Simulation summary

β-ZrF4 (100) surface, ligand transfer F* + SiCl4 → Cl* + SiFCl3, which hands Cl to a top Zr atom (originally bonded to 6 F; already with 1 Cl in place of as many F), 1.54 nm² surface cell
functional: r2SCAN+rVV10
remark: this method missed its lab check on barriers
activation energy from the adsorbed state: 0.86 eV
relative energy of the transition state, with the separated reactants as zero: 0.31 eV
reverse activation barrier relative to the adsorbed products: 0.82 eV
overall activation energy with desorption included, taken as the largest climb from any state to a later one: 0.86 eV

sublimation Zn4(C5H9O2)4(Et)4(s) → Zn4(C5H9O2)4(Et)4(g) (C5H9O2 has SMILES [O-]CC1CCCO1), molecular solid, space group: I41/a, formula units per primitive cell: 2
functional: PBE0-D4//rev-vdW-DF2
remark: the same calculation in rev-vdW-DF2 missed its lab check on differences between like compounds
static energy of sublimation ΔE_sub, phonons and molecular vibrations excluded: 159.1 kJ/mol
heat of sublimation at 298 K: 157.8 kJ/mol
D4 contribution to ΔE_sub (static): 186.2 kJ/mol

bare Ru(0001) surface, ordered monolayer of the sulfonic acid C10H5F17O3S (R-SO3H → RSO3* + ½ H2, R = 1H,1H,2H,2H-perfluorodecyl), molecular coverage 2.65 nm⁻², 1 per periodic cell
functional: rev-vdW-DF2
remark: this kind of calculation missed its lab check; such tilts were far too large
tail tilt angle θ from the surface normal: 48 °

α-cristobalite SiO2(101) with 4.9 single silanols per nm², band of the torsion of OH bonded to Hf (one mode per cell) at the reacting site before the step Hf-O-H* + ZnEt2 → Hf-O-ZnEt* + C2H6 (earlier: HfCl4 binds at O-H and loses Cl as HCl, then H2O replaces the grafted group's Cl with OH, releasing HCl (three times)), 1.6 nm² cell
functional: DFT (PBEsol)
remark: such values missed their lab check in r2SCAN+rVV10; less sure, as it couples to atoms that were held
ν̃_harm: 419 cm^-1

amorphous In-Zn oxide (In:Zn = 1:3), O atom (bonded to 1 In and 3 Zn; 3.38 Å from the defect) at an O vacancy (charge 0; the missing O was bonded to 2 In and 1 Zn; nearest metals In at 2.0 Å, In at 2.1 Å, Zn at 2.6 Å, Zn at 2.8 Å and Zn at 3.4 Å)
functional: HSE06 on r2SCAN geometries
remark: such values missed their lab check; a learned potential made the glass; it may ionize in a larger cell
C_Q (e²qQ/h) of ¹⁷O: 3.22 MHz

amorphous indium gallium zinc oxide with an atomic ratio of In:Ga:Zn = 1:4:1, O atom (bonded to 1 In and 2 Ga; 3.38 Å from the defect) at interstitial H (charge -1; as a hydroxyl; nearest metals Ga at 2.4 Å, Ga at 2.4 Å, Ga at 2.5 Å, In at 2.6 Å and Ga at 2.8 Å)
functional: DFT (r2SCAN)
remark: such values missed their lab check; a learned potential made the glass; metals trap two of the electrons, and in HSE06 such forms are almost never as stable as charge +1; includes a lasting rearrangement of the glass
C_Q (e²qQ/h) of ¹⁷O: 5.51 MHz
asymmetry parameter of the nuclear quadrupole interaction: 0.32

SiO2 on polar GaN surfaces, N atom (bonded to 4 Ga at 1.91 to 1.99 Å; 2.1 Å from the defect's centre; 1.5 Å into the GaN from the interface at the Ga face (0001) of GaN) at a Ga dangling bond (backed by three N) with added O (charge -1; 0.2 Å into the GaN from the interface at the Ga face (0001) of GaN) in a stack
functional: hybrid DFT (HSE06)
remark: one small model of the interface
ground-state IAO charge of N: -0.88 e

Si2H6(ads) → SiH3SiH2(ads) + H(ads) on Mo(110) at a F precoverage of 7.1 nm⁻², surface cell area 1.12 nm²
functional: RPBE//rev-vdW-DF2
remark: not checked against measurements; the layer rearranges into a higher form than its reference, and a lower one may exist; an adsorbate has partly split; an adsorbed state may be short-lived; it may split as it lands
reaction energy with each species adsorbed separately: -0.03 eV

one F atom on free-standing pristine monolayer 1H-MoS2, at the transition state for passing through
functional: RPBE-D3(0) on r2SCAN+rVV10 geometries
remark: bonds of the sheet break open
total spin magnetic moment: 1 μB

the reaction SiCl2* → SiCl* + Cl* on Si-terminated HfSi(210) (axes b < c < a)
functional: rev-vdW-DF2
remark: not checked against measurements
reaction energy with each species adsorbed separately: -0.29 eV

Ge(110), with one H on each top Ge atom, etch step (*Ge)(*GeH)2GeH + NH3(g) → (*GeH)2GeH(NH2) + *GeH (NH3 breaking the Ge-Ge back bond), 1.36 nm² cell
functional: transition-state theory on HSE06-D3(BJ)//r2SCAN+rVV10 with a ωB97M-V cluster correction
remark: r2SCAN+rVV10 missed its lab check on barriers
log base 10 of the number of barrier crossings per second per open site from the gas at 25 °C and 1 Torr: -20.0
log base 10 of the number of barrier crossings per second per open site from the gas at 250 °C and 1 Torr: -10.4
log base 10 of the number of barrier crossings per second per open site from the gas at 600 °C and 1 Torr: -5.1
log10 of the forward rate constant (s⁻¹) at 25 °C, starting from the adsorbed reactant: -13.5

Rh(100): SiH3OC(CF3)(CHC(CF3)(O))* -> SiH2OC(CF3)(CHC(CF3)(O))* + H*
functional: harmonic transition-state theory on r2SCAN+rVV10//rev-vdW-DF2
remark: the same calculation in rev-vdW-DF2 missed its lab check on barriers; it probably has a faster way to split; the saddle is mainly another motion than the bond's breaking
log10(kf/s⁻¹) at 200 °C: 12.3
log10(kf/s⁻¹) at 300 °C: 12.4
log10(kf/s⁻¹) at 400 °C: 12.5
base-10 logarithm of the per-site reverse rate constant in s⁻¹ at 300 °C and unit coverages: 0.5
log10 of the reactive sticking probability at 300 °C: 0.0

Si0.5Ge0.5 grown pseudomorphically on Si(001), Si atom (bonded to 3 Si at 2.35 to 2.42 Å; 3.5 Å from the defect's centre; 3.4 Å into the Si from the interface) at a Si vacancy (charge -2; 3.4 Å into the Si from the interface) in a stack
functional: hybrid DFT (HSE06)
remark: one small model of the interface
ground-state IAO charge of Si: -0.12 e

c-Si, Zn–Ni complex (Zn_{Si}–Ni_{i}), charge -1, spin 1/2, about Cs symmetry, nucleus: Si with 1 Ni at 2.32 Å, 3 Si at 2.33 to 2.36 Å and 1 Zn at 2.52 Å, 2.32 Å from the atom with the most spin, mean of 2 alike
functional: PBEsol on HSE06 geometries
remark: the isotropic part lacks core polarization
²⁹Si isotropic hyperfine coupling constant: -28.1 MHz
axial spin-dipolar term b of the ²⁹Si A-tensor (A∥ = a_iso + 2b): -13.8 MHz

InN in the P63mc structure containing 8.9×10²⁰ sulfur impurities per cubic centimeter on 2.78% of the nitrogen lattice positions, periodically repeated neutral dopants, lattice constants fixed at the undoped r2SCAN values, no SOC
functional: LAK on r2SCAN geometries
remark: not checked against measurements
ratio of free-electron concentration to dopant concentration: 1

N interface diffusion at the Rh(111) ∥ α-Al2O3(0001) CSL interface (Al-terminated), 3:1 coincidence cell, rotation angle 30°, Al2O3 strained by -2.2% and -2.2%
functional: DFT (PBEsol)
remark: the same calculation in r2SCAN missed its lab check; an idealized interface; some host atoms leave their sites in the lowest form; the cell's two interfaces act on each other across the thin layer
relative energy of interstitial N, referenced to the most stable N state there: 0.00 eV

aqueous cleavage of the Si-O bond of Si-OH at a corner of the cube Si8O12, whose other corners bear H (a cluster model of SiO2) by HF, 3 additional explicit water molecules, 1 M etchant, associative mechanism
functional: PBE0-D3(BJ)/SMD//B3LYP-D4
remark: this method missed its lab check; in ωB97M-V/SMD it lies below a neighboring minimum, so is no barrier from that side
free energy of the third transition state (Si-O bond breaking) with respect to the isolated reactants at 25 °C: 51.7 kJ/mol

clean Cu(100) surface, Cl atom (bonded to 4 Cu of the surface) of reacted SiH2Cl2 (split into ClH2Si (on Cu) and Cl (on Cu)), coverage 0.99 × 10¹⁴ cm⁻²
functional: r2SCAN ΔSCF on r2SCAN+rVV10 geometries
remark: its lab check passed, but had no case like this; other products may be lower
Cl 2p3/2 BE (vs. EF, one-point calibration to experiment): 198.72 eV

gas-phase ion-pair formation e⁻ + FeCpEt(CO)2 → FeEt(CO)2⁺ + Cp⁻ + e⁻
functional: r2SCAN-D4//ωB97X-D3(BJ)
remark: not checked against measurements
thermochemical threshold Eth(0 K): 9.08 eV

rhombohedral (R3m) InGaZnO4 in which 4% of the In is replaced by Ti ([Ti] = 4.9×10²⁰ cm⁻³), Ga and Zn ordered into separate layers, periodic impurities in the neutral charge state, lattice vectors from r2SCAN before doping, SOC off
functional: DFT (r2SCAN)
remark: not checked against measurements
mean energy of the lowest Ti d resonance in the conduction band relative to the VBM: 2.80 eV
bottom of the lowest Ti d level in the conduction band, above the valence band edge: 2.72 eV
lowest Ti d conduction-band resonance, upper edge above the VBM: 2.84 eV
filling fraction of the lowest-lying Ti d state in the conduction band: 0.0 %
Ti site-projected fraction of the lowest Ti d-like CB state: 81 %

B4C (Cm), Li interstitial defect (Li_{i}), Δμi = 0 for all elements, relative to the elemental phases
functional: hybrid DFT (HSE06)
remark: a lower state may be missing; not checked against measurements
defect formation energy with EF halfway between the VBM and CBM: 0.76 eV
ground-state defect charge for EF − EV = Eg/2: 1 e
energy of formation for net charge +1 with the electron chemical potential at the VBM: -1.15 eV

reaction Si2H6* → 2 SiH3* on Si-terminated TaSi2(10-12) precovered with 9.2 Cl per nm², surface cell area 1.53 nm²
functional: r2SCAN+rVV10//rev-vdW-DF2
remark: the same calculation in rev-vdW-DF2 missed its lab check on clean surfaces' barriers; the layer has a lower arrangement that the search missed; the surface itself rearranges; counts from the reactant's rearranged layer; the top may be too high, as its layer is in a higher form than the reactant's; may include a further rebuilding of the surface; the layer is metastable; only an estimate, as no saddle converged
apparent activation energy relative to the gas-phase reactant: 2.63 eV

[WCl5(H2O)]⁻ anion in water, triplet state, octahedral geometry
functional: ωB97M-V/SMD//B3LYP-D4 with no outer waters
remark: a species may have a lower form
lowest W–Cl WBI: 0.70
maximum W–Cl Wiberg bond index: 0.71
W–O(H2O) WBI: 0.30

NiSi2 (Fm-3m), Ta dopant on a Si site (TaSi)
functional: DFT (r2SCAN)
q_Bader(Ta): 1.27 e
Ta site moment, m(Ta): 0 μB
defect relaxation volume: 7.8 Å³
minimum Ta-Ni distance: 2.45 Å
minimum Ta-Si distance: 2.70 Å